Calculated properties

CrRuO5 (No. 15) by HSE06+D3 => E_f -1.15 eV per atom
YAu3O6 (C2/c) by r2SCAN+rVV10 => E_f -1.16 eV per atom